First-principles data

sodium ferrate [Cmcm]; r2SCAN+U; largest local moment: 1.40 μB; magnetisation μ_0M: 0.00 T; magnetic energy difference ΔE = E_other − E_FM (lowest-energy other order): -3 meV per magnetic atom
Ba4Ca2Al9 [R-3m]; DFT-r2SCAN; net magnetization: 0.0 μ_B/atom